Computed values

m-phase HfO2 (P21/c) containing magnesium at 3.12% and niobium at 6.25% of all cations, zero external stress, random alloy modelled by one Hf29Nb2MgO64 SQS by r2SCAN+rVV10 => density 9.775 g/cm³, effective polar phonon frequency 341 cm-1
a-InGaZnO (In:Ga:Zn = 10:1:1), Zn atom (bonded to 4 O; to 5 O without the defect; 2.51 Å from the defect) at interstitial H (charge -1; as H on metal; nearest metals In at 1.9 Å, In at 2.0 Å, Zn at 2.5 Å, In at 3.0 Å and In at 3.6 Å) by r²SCAN (remark: not checked against measurements; a learned potential made the glass; usually not the lowest form at this charge; without the cell's charged background, about 0.2 eV higher per unit of positive charge; with the core hole its sign may differ) => initial-state Zn 1s binding-energy shift (relative to its element's mean in the defect-free film) -0.51 eV, initial-state Zn 1s binding-energy shift (relative to the same atom without the defect) -0.15 eV
ordered In0.25Al0.75As (#215), Sr-on-In substitution, ordered phase of the alloy by HSE => distance from the Sr atom to its nearest neighbour, As (charge +1) 2.90 Å, displacement of the Sr atom from the lattice site (charge +1) 0.48 Å, distance from the Sr atom to its nearest neighbour, As (charge 0) 2.88 Å, displacement of the Sr atom from the lattice site (charge 0) 0.41 Å, distance from the Sr atom to its nearest neighbour, As (charge -1) 2.85 Å, displacement of the Sr atom from the lattice site (charge -1) 0.05 Å
O vacancy in the interfacial region between an amorphous Al2O3 film and the SnO(001) substrate, at a depth of 6.1 Å in amorphous Al2O3 from interface 2, 3-fold coordinated by Al by r2SCAN+rVV10 (remark: one site in one model; one charge is only metastable; a lower structure may be missing; the same calculation in HSE06 missed its lab check) => transition level above valence band of SnO (+2/+1) 0.94 eV
CH3CH(CH2)NCHCH* dissociation to CH3C(CH2)NCHCH* and H* on NiSi(010) with mixed Ni/Si termination (indexed with b < a < c) by r2SCAN+rVV10//rev-vdW-DF2 (remark: not checked against measurements) => reaction energy (each species adsorbed separately) 0.21 eV
c-silicon, substitutional Tc atom, total magnetic moment 2 μB for q = +1 and 1 μB for q = 0 by HISS => mass-weighted displacement ΔQ between the charge states (+1/0) 0.73 amu^½ Å, largest displacement of an atom between the charge states (+1/0) 0.05 Å
amorphous Ga-Zn-O with Ga:Zn = 1:5, O atom (bonded to 4 Zn; 3.99 Å from the defect) at interstitial H (charge +1; as a hydroxyl; nearest metals Zn at 2.5 Å, Zn at 2.5 Å, Ga at 2.7 Å, Zn at 2.9 Å and Zn at 3.3 Å) by r²SCAN (remark: not checked against measurements; a learned potential made the glass; without the cell's charged background, about 0.2 eV higher per unit of positive charge; with the core hole its sign may differ) => initial-state O 1s binding-energy shift (relative to its element's mean in the defect-free film) 0.42 eV, initial-state O 1s binding-energy shift (relative to the same atom without the defect) 0.09 eV
the aqueous cleavage of the Si-N bond of Si(NH2)2(OH)-NHSiH3 (a cluster model of silicon nitride) by water, 2 further explicit waters, in pure water, associative path by ωB97M-V/SMD//B3LYP-D4 (remark: this method missed its lab check; ωB97M-V's Si-N barriers are far below those from measured etch rates) => Gibbs energy barrier at 25 °C (largest rise from the reactants or any minimum reached first) 64.6 kJ/mol, log10 of the Eyring rate per bond in s⁻¹ (25 °C, in pure water) 1.5
an O vacancy with added NH near the interface of amorphous SiO2 on amorphous InGaZnO4, 0.3 Å into the amorphous SiO2 from interface 1 by HSE (remark: one site in one model; not checked against measurements) => binding energy (positive if bound) relative to a free NH radical (charge 0 before and after) 5.91 eV
sellaite (magnesium fluoride), Au interstitial defect by r2SCAN with HSE06 band edges (remark: a lower state may be missing; spin-orbit coupling matters here, and is left out; less sure for a partly filled d or f shell; an unsure finite-size correction; the host's gap may be too narrow; the guest may have taken a host atom's site) => transition level above valence band (+2/+1) 2.86 eV, transition level below conduction band (+2/+1) 6.61 eV
a-InGaZnO (In:Ga:Zn = 4:1:1), 12 Ga atoms, quenched structure 5, no defects by LAK on r2SCAN geometries (remark: such values missed their lab check; a learned potential made the glass) => mean size of the quadrupole coupling C_Q of ⁷¹Ga (over all) 14.2 MHz, mean size of the quadrupole coupling C_Q of ⁷¹Ga (over the 7 bonded to 4 O) 14.1 MHz, mean size of the quadrupole coupling C_Q of ⁷¹Ga (over the 5 bonded to 5 O) 14.4 MHz
Ti (titanium) (#194), Sb substituting for Ti at the unstable stacking fault for 1/3[-12-10] slip on (10-10) by RPBE on r2SCAN geometries (remark: not checked against measurements) => segregation energy (on the site nearest the fault plane, negative if bound) 0.064 eV, segregation energy (on the lowest site near the fault, negative if bound) -0.314 eV
MgO (Fm-3m), Al on Mg's site next to a vacancy of Mg, charge +1, spin 1, about C2v symmetry, nucleus: Mg with 6 O at 2.05 to 2.14 Å, 2.14 Å from the atom with the most spin, mean of 4 alike by r2SCAN on HSE06 geometries => net spin on the atom (in its Voronoi cell) -0.005 electrons
ordered Ga0.125Al0.875N (#8), Pt-on-Ga substitution, ordered compound, μi set to the pure elements by r2SCAN with HSE06 band edges (remark: not checked against measurements) => formation energy with Fermi level in mid gap 5.87 eV, most stable charge with Fermi level in mid gap 0.00 e
bare Rh(111), band of the skeletal bend at CH bonded to two C and Rh (the 2nd highest in wavenumber of 3 such; 2 modes per cell) at the reacting site before the step C5H5* + H* → CpH (earlier: CpH dissociates at a bond to H), 1.0 nm² cell by GGA-PBEsol (remark: not checked against measurements) => infrared intensity (per cell, field normal to the surface) 0.0 km/mol
theta-Al2O3 (C2/m), vacancy of O next to interstitial H, charge +1, at a 3-fold site of O, Cs symmetry by PBEsol at r2SCAN's lattice (remark: the H fills the vacancy) => bond length H-Al (the shortest at the defect) 1.727 Å